First-principles data

## WF6(ads) → WF5(ads) + F(ads) on Si-terminated tetragonal WSi2(112), N(CH3)2-precovered at 3.2 nm⁻², surface cell area 1.24 nm²
harmonic transition-state theory on RPBE//rev-vdW-DF2 results
remark: any barrier to entering the layer is left out; may be too fast, as any rise to the separated fragments isn't counted
log10(reaction probability per collision from the gas) at 300 °C, site blocking by the layer ignored: -9.7

## ordered In0.5Al0.5P (space group P-4m2), substitutional Zn impurity at the In site
HSE06 hybrid DFT results
shortest Zn–P separation, defect charge 0: 2.38 Å
zinc displacement from the lattice site in the 0 charge state: 0.07 Å
shortest Zn–P separation, defect charge -1: 2.41 Å
zinc displacement from the lattice site in the -1 charge state: 0.01 Å

## reaction Ir(C2H4)2(Cp)* → Ir(cyclo[CCHCHCHCH])(C2H4)2* + H* on Ir(211) precovered with 7.7 NH per nm², surface cell area 1.82 nm²
harmonic transition-state theory on RPBE//rev-vdW-DF2 results
remark: any barrier to entering the layer is left out; may be too fast, as any rise to the separated fragments isn't counted
log10(reaction probability per collision from the gas) at 300 °C, site blocking by the layer ignored: -30.8

## amorphous SiO2 with 4.1 OH per nm², band of the bend of OH bonded to Hf and Si (the higher in wavenumber of 2 such; one mode per cell) at the reacting site before the step (O)2HfCl2* + H2O → (O)2HfCl(OH)* + HCl (earlier: HfCl4 binds at O-H and loses Cl as HCl, then the grafted group loses Cl as HCl to another O-H), 1.5 nm² cell
DFT (PBEsol) results
remark: not checked against measurements; one small patch, and a learned potential made the glass; rough, from few k-points
infrared intensity per cell, sum of the two in-plane polarizations: 710 km/mol

## amorphous phase of In-Ga-Zn-O with 3:2:1 cation stoichiometry, O atom (neighbours Ga at 1.84 Å (which has 4 O), In at 2.11 Å (6 O), In at 2.14 Å (5 O); 2.73 Å from the defect) at an O vacancy (charge 0; the missing O was bonded to 1 In and 2 Ga; nearest metals In at 1.7 Å, Ga at 1.8 Å, Ga at 2.6 Å, Ga at 3.1 Å and In at 3.8 Å)
HSE06 on r²SCAN geometries results
remark: such values missed their lab check; a learned potential made the glass; the sign means little, as η is near 1
¹⁷O quadrupolar coupling constant C_Q: 3.72 MHz
ηQ: 0.96

## bare Ge(100), with buckled dimers (p(2×2)), gain peak (mostly the C-H stretch of CH3 bonded to N) in the infrared difference spectrum (after less before, reacting groups only, field normal to the surface, 20 cm-1 line width) of the step SiMe3(NMe2) → SiMe3* + NMe2*, 1.3 nm² cell
r²SCAN+rVV10 results
remark: the product may have lower forms
harmonic frequency: 2994 1/cm

## 4H-SiC (space group P6_3mc), substitutional O impurity at the C site next to a substitutional Sc impurity at the Si site, 4H polytype, charge 0, spin 1/2, on the hexagonal site of C and the quasi-cubic site of Si, about C1 symmetry, nucleus: O with 2 Si at 1.73 Å and 1 Sc at 2.05 Å, part of the defect, 2.54 Å from the atom with the most spin
r²SCAN on HSE06 geometries results
e²qQ/h for ¹⁷O: -5.30 MHz
N↑ − N↓ in the atom's Voronoi cell: 0.103 electrons

## Mo(PF3)6 adsorbed on the Si-terminated Mo5Si3(110) surface
optB88-vdW//rev-vdW-DF2 results
remark: the same calculation in rev-vdW-DF2 missed its lab check on binding energies
Gibbs adsorption energy within the harmonic approximation at 200 °C and 10 Pa: 0.70 eV
Gibbs adsorption energy within the harmonic approximation at 300 °C and 10 Pa: 0.98 eV
Gibbs adsorption energy within the harmonic approximation at 400 °C and 10 Pa: 1.25 eV

## amorphous In-Ga-Zn oxide (In:Ga:Zn = 4:1:1), In atom (bonded to 6 O; 3.97 Å from the defect) at interstitial H (charge +1; as a hydroxyl; nearest metals In at 2.6 Å, In at 2.7 Å, In at 2.7 Å, In at 3.0 Å and In at 3.1 Å)
HSE06 on r²SCAN geometries results
remark: such values missed their lab check, which had only other elements; a learned potential made the glass
¹¹⁵In quadrupolar coupling constant C_Q: 241 MHz

## cubic Sc2O3, substitutional Mg impurity at the Sc site next to the O vacancy, charge +1, on the Sc site with 6 O at 2.08 to 2.16 Å, atom: Mg with 5 O at 2.00 to 2.11 Å, part of the defect
r²SCAN ΔSCF results
remark: such values missed their lab check, which had only other elements; the frozen core may make Mg's shifts 10 to 20% too large
Mg 2p binding energy minus that of magnesium substituting for scandium in charge state -1: 0.41 eV
initial-state Mg 2p binding-energy shift with respect to the Mg_Sc defect with charge -1: 0.44 eV
final-state screening term in ΔEB(Mg 2p) relative to Mg_Sc(q = -1): -0.03 eV

## SiO2/Si3N4, O atom (bonded to 3 Si at 1.76 to 1.83 Å; 4.3 Å from the defect's centre; 1.6 Å into the amorphous SiO2 from the interface) at an O vacancy (charge +2; 0.2 Å into the amorphous SiO2 from the interface) in a stack
HSE06 ΔSCF results
remark: atoms' shifts narrowly missed their lab check; one small model of the interface; the defect has rebonded away from its first site
oxygen 1s binding energy minus its average over the interior of the amorphous SiO2 lacking the defect: 2.45 eV

## amorphous phase of In-Ga-Zn-O with 1:3:2 cation stoichiometry, O atom (neighbours Zn at 1.84 Å (which has 4 O), Ga at 1.96 Å (4 O), In at 2.11 Å (5 O), Zn at 2.16 Å (5 O); 2.35 Å from the defect) at interstitial H (charge -1; as H on metal; nearest metals Ga at 1.8 Å, In at 2.1 Å, Ga at 2.5 Å, Zn at 2.6 Å and Ga at 2.6 Å)
r2SCAN meta-GGA results
remark: not checked against measurements; a learned potential made the glass; usually not the lowest form at this charge; without the cell's charged background, about 0.2 eV higher per unit of positive charge; with the core hole its sign may differ
O 1s XPS binding energy shift (initial-state approximation) referenced to the mean of all O sites in the defect-free film: -0.53 eV
O 1s binding energy shift in the initial-state approximation, relative to the same atom without the defect: -0.65 eV

## initially bare NbN (100) (2.6 nm⁻² N → O), 0.78 nm² surface cell
r²SCAN+rVV10 results
remark: a rebuilt layer, which a real surface needn't reach; from a provisional projection
initial mean ICOHP of intact Nb–N backbonds, surface Nb later bonded to 1 added O: -3.55 eV
avg. ICOHP (Nb–N back bonds, intact), after modification, surface Nb bound to 1 added O: -3.90 eV

## Mo(CH2CHCHCH2)2 + N2O → MoO(CH2CHCHCH2)2 + N2 (O transfer, gas phase)
PBE0-D3(BJ)//ωB97X-D3(BJ) results
remark: the same calculation in ωB97M-V missed its lab check on activation energies; a far lower saddle may exist
ΔH‡ (298 K, triplet path, vs. separated reactants): -29.2 kJ mol⁻¹

## β-Si3N4(0001) with 6.0 NH2/nm² and 6.0 NH/nm², band of the Si-N stretch of NH2 bonded to Hf and Si (one mode per cell) at the reacting site after the step N-H* + Hf(NEtMe)4 → N-Hf(NEtMe)3* + HNEtMe, cell area 1.5 nm²
DFT (PBEsol) results
remark: not checked against measurements; the product may have lower forms
integrated IR absorption intensity per cell, polarised along the surface normal: 58 km/mol

## NiAl (space group Pm-3m), substitutional Re impurity at the Ni site
optB86b-vdW on r²SCAN geometries results
remark: not checked against measurements
heat of solution of rhenium (references: bulk Re and bulk Ni): 1.42 eV